NbWRu2Ni2 (space group Imm2) was studied in SevenNet-0 (machine-learned potential) (remark: without LO-TO splitting), where its top optical phonon equals 348 cm⁻¹.
RuNi3Nb8 (space group C2/m, No. 12) was studied in HISS+SOC (remark: doubtful: it relaxed to a cell whose proportions differ from the given one's by over 8%), where its calculated band gap equals 0.0 eV.
Sn3PdPt2LaCa2 (space group Amm2, No. 38) was studied in r2SCAN, where its bulk modulus equals 87 GPa.
Al2Cs2Se3S (space group Pm, No. 6) was studied in HSE06, where its calculated smallest direct gap equals 4.014 eV and its median energy of the optical transitions equals 7.469 eV.